Calculated properties

Calculations on the reaction Si-O + NH3 → Si-NH2 + H-O of one molecule with one Si-O bond in a-Y₂Si₂O₇ (one typical bond, r(Si–O) = 1.64 Å, CN(attacked Si) = 4 O, CN(leaving O) = 2 Si + 1 Y, θ at O = 101°, 121° relative to the bond) with r2SCAN on r2SCAN+rVV10 geometries (remark: barely checked against measurements; a learned potential made the glass; other bonds change too; probably about 0.2 eV too low, to judge by coupled cluster on molecules; the search is unsure in glasses with a metal; the highest of 2 saddles; includes a lasting rearrangement of the glass) yield a transition-state energy (relative to the free gas and the empty glass) of 2.69 eV.
Calculations on the etch step (*N)2SnF2 + HF(g) + H2O(g) → (*N)SnF3···*NH + H2O(g) (HF adding across the Sn-N back bond, with H2O as the proton's relay; once the site has reacted with 1 HF; Sn in place of the reacting Si atom; the site also has a dative bond to *NH2) on β-Si3N4(0001) with 6.0 NH2 and 6.0 NH per nm² (1.50 nm² cell) with r2SCAN+rVV10 (remark: this method missed its lab check on barriers) yield a transition-state energy (relative to the separated reactants) of -0.92 eV, a reverse barrier (from the adsorbed products) of 0.72 eV and an overall barrier (largest rise from any state to a later one, desorption included) of 0.68 eV.
Calculations on the reaction Si-O + CH3OH → Si-OCH3 + H-O of one molecule with one Si-O bond in porous organosilicate glass (SiCOH) with two methyl groups to three Si (modelled as Si27C18O45H54) (at one 1.61 Å bond picked as typical, with the attacked Si bonded to 4 O, and the leaving O to 2 Si at an angle of 143° to the bond) with rev-vdW-DF2 on r2SCAN+rVV10 geometries (remark: barely checked against measurements; the glass is a bond-switching model; probably about 0.2 eV too low, to judge by coupled cluster on molecules; the highest of 2 saddles) yield a transition-state energy (relative to the free gas and the empty glass) of 1.23 eV and an activation barrier (from the molecule's lowest state beside the bond) of 1.70 eV.
With rev-vdW-DF2 on r2SCAN+rVV10 geometries, we obtain for the reaction Si-Si + NH3 → Si-NH2 + H-Si of one molecule with one Si-Si bond in amorphous SiO_x (x = 1.75) in a supercell of composition Si₄₀O₇₀ (one scissile bond of 2.37 Å chosen for a low-energy transition state, 3 O and 1 Si around the attacked Si, 3 O and 1 Si around the leaving Si at 107°, 110° and 112° to the scissile bond) (remark: barely checked against measurements; the glass is a bond-switching model; probably about 0.2 eV too low, to judge by coupled cluster on molecules) a transition-state energy (relative to the free gas and the empty glass) of 1.29 eV and an activation barrier (from the molecule's lowest state beside the bond) of 1.90 eV.
With r2SCAN on r2SCAN+rVV10 geometries, we obtain for the reaction Si-N + H2S → Si-SH + H-N of one molecule with one Si-N bond in Si₄₀O₄₀N₁₈C₁₀H₁₄ model of amorphous SiOCN with 11 at.% hydrogen (at one 1.74 Å bond picked for a low transition state, with the attacked Si bonded to 1 O, 1 N and 2 C, and the leaving N to 1 H and 2 Si at angles of 113° and 121° to the bond) (remark: barely checked against measurements; the glass is a bond-switching model; probably about 0.2 eV too low, to judge by coupled cluster on molecules; the attacked bond doesn't fully break) a transition-state energy (relative to the free gas and the empty glass) of 0.67 eV and an activation barrier (from the molecule's lowest state beside the bond) of 0.77 eV.
Calculations on the reaction Si-O + HCl → Si-Cl + H-O of one molecule with one Si-O bond in B/P co-doped amorphous silica (3 B and 2 P per 14 Si, Si₂₈B₆P₄O₇₅ supercell) (attack on Si bonded to 4 O, cleaving one typical 1.61 Å bond to O that bridges 2 Si at 150°) with r2SCAN on r2SCAN+rVV10 geometries (remark: barely checked against measurements; the glass is a bond-switching model; probably about 0.2 eV too low, to judge by coupled cluster on molecules) yield a transition-state energy (relative to the free gas and the empty glass) of 1.86 eV and an activation barrier (from the molecule's lowest state beside the bond) of 1.97 eV.
Calculations on the reaction Ti-O + H2S → Ti-SH + H-O of one molecule with one Ti-O bond in a-TiO₂ (scission of a representative 1.96 Å bond, with 6 O around the attacked titanium and 3 Ti around the leaving oxygen, whose other bonds lie 99° and 102° from it) with PBE0-D3(BJ) on r2SCAN+rVV10 geometries (remark: barely checked against measurements; a learned potential made the glass; other bonds change too; probably about 0.2 eV too low, to judge by coupled cluster on molecules; the search is unsure in glasses with a metal; the attacked bond doesn't fully break) yield a transition-state energy (relative to the free gas and the empty glass) of 3.12 eV and an activation barrier (from the molecule's lowest state beside the bond) of 0.83 eV.
Calculations on the reaction Al-O + H2 → Al-H + H-O of one molecule with one Al-O bond in amorphous Al2SiO5 (at one 1.87 Å bond picked as typical, with the attacked Al bonded to 5 O, and the leaving O to 4 Al at angles of 84°, 123° and 138° to the bond) with rev-vdW-DF2 on r2SCAN+rVV10 geometries (remark: barely checked against measurements; a learned potential made the glass; probably about 0.2 eV too low, to judge by coupled cluster on molecules; the search is unsure in glasses with a metal) yield a transition-state energy (relative to the free gas and the empty glass) of 2.81 eV and an activation barrier (from the molecule's lowest state beside the bond) of 2.50 eV.
With PBE0-D3(BJ) on r2SCAN+rVV10 geometries, we obtain for the reaction Nb-O + CH3OH → Nb-OCH3 + H-O of one molecule with one Nb-O bond in amorphous Nb2O5 (at one 3.39 Å bond picked for a low transition state, with the attacked Nb bonded to 5 O, and the leaving O to 2 Nb at angles of 113° and 134° to the bond) (remark: barely checked against measurements; a learned potential made the glass; other bonds change too; probably about 0.2 eV too low, to judge by coupled cluster on molecules; the search is unsure in glasses with a metal; the attacked bond doesn't fully break; counted from a lower form of the glass) a transition-state energy (relative to the free gas and the empty glass) of -0.38 eV.
With r2SCAN+rVV10, we obtain for the reaction Se-Se + H2S → Se-SH + H-Se of one molecule with one Se-Se bond in a-GeSe₂ (averaged over 3 representative bonds) (remark: barely checked against measurements; a learned potential made the glass; probably about 0.2 eV too low, to judge by coupled cluster on molecules; many such bonds gave no path; a higher saddle may lie on the way; at some sites a higher saddle may lie on the way) a transition-state energy (relative to the free gas and the empty glass) of 1.44 eV and an activation barrier (from the molecule's lowest state beside the bond) of 1.75 eV.
With rev-vdW-DF2//r2SCAN+rVV10, we obtain for the etch step (*Ge)GeI3 + I(g) → *Ge• + GeI4(g) (I• breaking the last Ge-Ge back bond) on Ge(111) with one H bonded to every outermost Ge atom (1.25 nm^2 surface supercell) (remark: r2SCAN+rVV10 missed its lab check on barriers; a barrierless path may exist; other bonds change too; semilocal DFT tends to lower or remove radicals' barriers; without the halogen atom's spin-orbit coupling) a transition-state energy (relative to the separated reactants) of -0.01 eV.
With rev-vdW-DF2 on r2SCAN+rVV10 geometries, we obtain for the reaction C-C + HBr → C-Br + H-C of one molecule with one C-C bond in a-C:H with 36 at.% H (modeled as C₉₆H₅₄) (averaged over 2 representative bonds) (remark: barely checked against measurements; the glass is a bond-switching model; probably about 0.2 eV too low, to judge by coupled cluster on molecules; many such bonds gave no path; at some sites the product is barely a minimum) a transition-state energy (relative to the free gas and the empty glass) of 3.23 eV and an activation barrier (from the molecule's lowest state beside the bond) of 2.12 eV.
With r2SCAN on r2SCAN+rVV10 geometries, we obtain for the reaction Na-O + NH3 → Na-NH2 + H-O of one molecule with one Na-O bond in a-Na₂Si₂O₅ (single typical site, bond length 2.28 Å, first shell of target Na: 5 O, of leaving O: 1 Si and 3 Na, angles to the bond at O: 86°, 99°, 134°) (remark: barely checked against measurements; a learned potential made the glass; other bonds change too; probably about 0.2 eV too low, to judge by coupled cluster on molecules; the search is unsure in glasses with a metal; includes a lasting rearrangement of the glass) a transition-state energy (relative to the free gas and the empty glass) of 1.91 eV.
Calculations on the reaction Si-N + H2 → Si-H + H-N of one molecule with one Si-N bond in a-Hf₂Si₂O₅N₂ (cleavage of one 1.71 Å bond selected for a low-lying TS, attacked Si coordinated to 2 O and 2 N, departing N to 1 Si and 3 Hf at 84°, 123° and 134° relative to the cleaved bond) with r2SCAN on r2SCAN+rVV10 geometries (remark: barely checked against measurements; a learned potential made the glass; other bonds change too; probably about 0.2 eV too low, to judge by coupled cluster on molecules; the search is unsure in glasses with a metal; the attacked bond doesn't fully break; a higher saddle may lie on the way) yield a transition-state energy (relative to the free gas and the empty glass) of 1.48 eV and an activation barrier (from the molecule's lowest state beside the bond) of 1.28 eV.
Calculations on the reaction Ge-O + HBr → Ge-Br + H-O of one molecule with one Ge-O bond in amorphous GeO2 (at one 1.74 Å bond picked for a low product, with the attacked Ge bonded to 4 O, and the leaving O to 2 Ge at an angle of 136° to the bond) with rev-vdW-DF2 on r2SCAN+rVV10 geometries (remark: barely checked against measurements; a learned potential made the glass; probably about 0.2 eV too low, to judge by coupled cluster on molecules; the attacked bond doesn't fully break) yield a transition-state energy (relative to the free gas and the empty glass) of 0.15 eV and an activation barrier (from the molecule's lowest state beside the bond) of 0.55 eV.
Calculations on the reaction Ge-S + H2S → Ge-SH + H-S of one molecule with one Ge-S bond in a-GeS₂ (attack on the Ge of an GeS3 unit at one 2.15 Å bond chosen for a low saddle point, leaving S shared by 2 Ge with a bridging angle of 105°) with r2SCAN on r2SCAN+rVV10 geometries (remark: barely checked against measurements; a learned potential made the glass; probably about 0.2 eV too low, to judge by coupled cluster on molecules; the attacked bond doesn't fully break) yield a transition-state energy (relative to the free gas and the empty glass) of 0.01 eV and an activation barrier (from the molecule's lowest state beside the bond) of 0.82 eV.
With rev-vdW-DF2 on r2SCAN+rVV10 geometries, we obtain for the reaction W-O + HBr → W-Br + H-O of one molecule with one W-O bond in a-WO₃ (at a typical 1.69 Å W–O bond, attacked W bonded to 5 O, leaving O bonded to 1 W) (remark: barely checked against measurements; a learned potential made the glass; its cells are open ones, with large voids; probably about 0.2 eV too low, to judge by coupled cluster on molecules; the search is unsure in glasses with a metal; the attacked bond doesn't fully break) a transition-state energy (relative to the free gas and the empty glass) of 0.62 eV and an activation barrier (from the molecule's lowest state beside the bond) of 1.04 eV.
Calculations on the reaction Mg-O + H2 → Mg-H + H-O of one molecule with one Mg-O bond in a-MgSiO₃ (one site picked for a low TS, d(Mg–O) = 2.01 Å, CN(attacked Mg) = 4 O, CN(leaving O) = 1 Si + 3 Mg, angles to the bond at O = 88°, 91°, 122°) with PBE0-D3(BJ) on r2SCAN+rVV10 geometries (remark: barely checked against measurements; a learned potential made the glass; other bonds change too; probably about 0.2 eV too low, to judge by coupled cluster on molecules; the search is unsure in glasses with a metal; includes a lasting rearrangement of the glass; a higher saddle may lie on the way) yield a transition-state energy (relative to the free gas and the empty glass) of 1.06 eV.
With rev-vdW-DF2 on r2SCAN+rVV10 geometries, we obtain for the reaction Si-OH + H2S → Si-SH + H2O of one molecule with one Si-OH bond in amorphous SiO2 with one OH group to six Si (modelled as Si36O75H6) (at one 1.61 Å bond picked for a low transition state, with the attacked Si bonded to 4 O, and the leaving O to 1 H and 1 Si at an angle of 125° to the bond) (remark: barely checked against measurements; the glass is a bond-switching model; probably about 0.2 eV too low, to judge by coupled cluster on molecules; the highest of 2 saddles) a transition-state energy (relative to the free gas and the empty glass) of 1.20 eV and an activation barrier (from the molecule's lowest state beside the bond) of 1.53 eV.
Calculations on the reaction Ge-Ge + HCl → Ge-Cl + H-Ge of one molecule with one Ge-Ge bond in a-GeSe (scission of a representative 2.47 Å Ge–Ge bond, attacked end attached to 2 Se and 2 Ge, leaving end to 2 Se and 2 Ge at 91°, 102° and 151° relative to the scissile bond) with rev-vdW-DF2 on r2SCAN+rVV10 geometries (remark: barely checked against measurements; a learned potential made the glass; probably about 0.2 eV too low, to judge by coupled cluster on molecules; the highest of 2 saddles; a higher saddle may lie on the way) yield a transition-state energy (relative to the free gas and the empty glass) of 1.37 eV and an activation barrier (from the molecule's lowest state beside the bond) of 1.76 eV.
With ωB97M-V//r2SCAN+rVV10, we obtain for the etch step (*O)3Si(OH) + HF(g) + NH3(g) → (*O)3SiF + H2O(g) + NH3(g) (HF replacing OH, with NH3 as the proton's relay) on hydroxylated α-cristobalite SiO₂(101) surface with a single-silanol density of 4.9 OH/nm² (1.63 nm^2 surface supercell) (remark: r2SCAN+rVV10 missed its lab check on barriers; a higher saddle may lie on the way; the saddle covers only a later part of the step) a transition-state energy (relative to the separated reactants) of -0.58 eV.
Calculations on the reaction La-O + H2S → La-SH + H-O of one molecule with one La-O bond in a-La₂Si₂O₇ (minimum over the sampled bonds of this type) with r2SCAN on r2SCAN+rVV10 geometries (remark: barely checked against measurements; a learned potential made the glass; probably about 0.2 eV too low, to judge by coupled cluster on molecules; the search is unsure in glasses with a metal; the molecule may have easier ways to react; the attacked bond doesn't fully break) yield a transition-state energy (relative to the free gas and the empty glass) of -0.06 eV.
With RPBE//r2SCAN+rVV10, we obtain for the etch step (*Si)Si(OH)3 + H(g) → *Si• + SiH(OH)3(g) (H• breaking the last Si-Si back bond) on hydrogen-terminated silicon (111) with one Si-H bond per top-layer atom (supercell cross-section 1.15 nm²) (remark: r2SCAN+rVV10 missed its lab check on barriers; a lower path may exist; a state is metallic, and so sensitive to the k-mesh; semilocal DFT tends to lower or remove radicals' barriers) a transition-state energy (relative to the separated reactants) of 0.49 eV.
With r2SCAN on r2SCAN+rVV10 geometries, we obtain for the reaction Si-O + NH3 → Si-NH2 + H-O of one molecule with one Si-O bond in BSG (Si₃₀B₈O₇₂, B:Si = 4:15) (at one 1.63 Å bond picked for a low transition state and for a low product, with the attacked Si bonded to 4 O, and the leaving O to 1 B and 1 Si at an angle of 137° to the bond) (remark: barely checked against measurements; the glass is a bond-switching model; probably about 0.2 eV too low, to judge by coupled cluster on molecules) a transition-state energy (relative to the free gas and the empty glass) of 0.53 eV and an activation barrier (from the molecule's lowest state beside the bond) of 0.57 eV.
With r2SCAN+rVV10, we obtain for the reaction Co(CO)3(NO) → Co(CO)2(NO)* + CO (neutral ligand's displacement) on hydroxylated m-HfO₂(-111) with 2.3 terminal and 2.3 bridging OH groups per nm² (periodic surface cell, 1.31 nm²) (remark: not checked against measurements; a higher saddle may lie on the way) a transition-state energy (relative to the separated reactants) of 0.17 eV and a reverse barrier (from the adsorbed products) of 0.21 eV.
With PBE0-D3(BJ) on r2SCAN+rVV10 geometries, we obtain for the reaction Si-Si + H2S → Si-SH + H-Si of one molecule with one Si-Si bond in amorphous SiC:H with a hydrogen content of 42 at.% (simulation cell Si₄₀C₄₄H₆₀) (at one 2.39 Å bond picked for a low product, with the attacked Si bonded to 2 C and 2 Si, and the leaving Si to 1 H, 2 C and 1 Si at angles of 98°, 116° and 116° to the bond) (remark: barely checked against measurements; the glass is a bond-switching model; other bonds change too; probably about 0.2 eV too low, to judge by coupled cluster on molecules) a transition-state energy (relative to the free gas and the empty glass) of 1.90 eV and an activation barrier (from the molecule's lowest state beside the bond) of 1.80 eV.
Calculations on the reaction Al-O + H2O → Al-OH + H-O of one molecule with one Al-O bond in a-LaAlO₃ (averaged over 3 representative bonds) with rev-vdW-DF2 on r2SCAN+rVV10 geometries (remark: barely checked against measurements; a learned potential made the glass; probably about 0.2 eV too low, to judge by coupled cluster on molecules; the search is unsure in glasses with a metal; many such bonds gave no path; at some sites the attacked bond doesn't fully break) yield a transition-state energy (relative to the free gas and the empty glass) of 1.21 eV.
Calculations on the reaction Al-O + H2 → Al-H + H-O of one molecule with one Al-O bond in a-HfAl₂O₅ (minimum over the sampled bonds of this type) with r2SCAN+rVV10 (remark: barely checked against measurements; a learned potential made the glass; probably about 0.2 eV too low, to judge by coupled cluster on molecules; the search is unsure in glasses with a metal; includes a lasting rearrangement of the glass) yield a transition-state energy (relative to the free gas and the empty glass) of 0.72 eV.
Calculations on the ligand transfer F* + SiBr4 → Br* + SiFBr3, which hands Br to a top Ga atom (originally bonded to 3 F and 2 O) on fluorinated β-Ga₂O₃(010) with 11.6 F/nm² (1.37 nm^2 surface supercell) with ωB97M-V//r2SCAN+rVV10 (remark: r2SCAN+rVV10 missed its lab check on barriers; the saddle covers only part of the step; the surface is metastable, as it has a lower form) yield a transition-state energy (relative to the separated reactants) of -0.13 eV.
Calculations on the reaction Si-O + H2S → Si-SH + H-O of one molecule with one Si-O bond in FSG (SiOF) with 7 at.% F (modeled as Si₃₆F₈O₆₈) (averaged over 3 representative bonds) with PBE0-D3(BJ) on r2SCAN+rVV10 geometries (remark: barely checked against measurements; the glass is a bond-switching model; probably about 0.2 eV too low, to judge by coupled cluster on molecules; at some sites the attacked bond doesn't fully break) yield a transition-state energy (relative to the free gas and the empty glass) of 2.11 eV and an activation barrier (from the molecule's lowest state beside the bond) of 2.29 eV.
With rev-vdW-DF2 on r2SCAN+rVV10 geometries, we obtain for the reaction Si-O + HCl → Si-Cl + H-O of one molecule with one Si-O bond in amorphous SiOₓ with x = 1.5 (modelled as Si44O66) (mean over 2 typical bonds) (remark: barely checked against measurements; the glass is a bond-switching model; probably about 0.2 eV too low, to judge by coupled cluster on molecules; at some sites the attacked bond doesn't fully break) a transition-state energy (relative to the free gas and the empty glass) of 1.37 eV and an activation barrier (from the molecule's lowest state beside the bond) of 1.24 eV.
Calculations on the reaction Si-H + HCl → Si-Cl + H2 of one molecule with one Si-H bond in Si-rich a-SiN:H with 13 at.% H (Si₅₂N₅₆H₁₆ model) (minimum over the sampled bonds of this type) with r2SCAN+rVV10 (remark: barely checked against measurements; the glass is a bond-switching model; probably about 0.2 eV too low, to judge by coupled cluster on molecules; the molecule may have easier ways to react) yield a transition-state energy (relative to the free gas and the empty glass) of 0.17 eV.